r2SCAN gives Si3N4 (space group P63/m) (β-Si3N4 structure, uniaxial strain perpendicular to (10-10), in-plane lattice parameters fixed) a bond distance r_Si–N (bond with the largest elongation, ε_tensile = 22.5%) of 3.133 Å and a bond distance r_Si–N (bond with the largest elongation, ε_tensile = 24%) of 3.355 Å.